{"formula": "Cd3Al5", "sg": "P2/m", "xc": "WC", "near-Fermi-level density of states (DOS, window half-width ≈ 0.2 eV) [states/eV per atom]": 0.367}
{"formula": "Mn2NiAuSb2", "sg": "R3m", "case": "external pressure of 2 GPa", "xc": "PBEsol", "near-Fermi-level density of states (DOS, window half-width ≈ 0.2 eV) [states/eV per atom]": 0.304, "spin polarization P close to the Fermi level [%]": 16.56, "maximum site-projected spin moment [Bohr magnetons]": 3.829}
{"formula": "NiPdSi2", "sg": "P21/m", "case": "using the PtPdSi2 cell parameters", "xc": "PBEsol", "near-Fermi-level density of states (DOS, window half-width ≈ 0.2 eV) [states/eV per atom]": 0.340}
{"formula": "MoVC", "sg": "P3m1", "case": "using the TaVC cell parameters", "xc": "PBEsol", "near-Fermi-level density of states (DOS, window half-width ≈ 0.2 eV) [states/eV per atom]": 0.539, "mean carrier speed at the Fermi energy [10⁵ m/s]": 4.197}
{"formula": "AgCuGeSe3", "sg": "Cm", "xc": "revTPSS", "near-Fermi-level density of states (DOS, window half-width ≈ 0.2 eV) [states/eV per atom]": 0.156}
{"formula": "NbW2CN2", "sg": "P3m1", "xc": "rSCAN", "near-Fermi-level density of states (DOS, window half-width ≈ 0.2 eV) [states/eV per atom]": 0.306}
{"formula": "HfZrW2Mo2", "sg": "Imm2", "case": "+1.5% biaxial strain in the (001) plane", "xc": "PBE+SOC", "near-Fermi-level density of states (DOS, window half-width ≈ 0.2 eV) [states/eV per atom]": 0.506}
{"formula": "SrFe2ZrO6", "sg": "P4/mmm", "case": "at 3 GPa", "xc": "r²SCAN", "near-Fermi-level density of states (DOS, window half-width ≈ 0.2 eV) [states/eV per atom]": 0.344, "spin polarization P close to the Fermi level [%]": -48.53, "maximum site-projected spin moment [Bohr magnetons]": 2.370}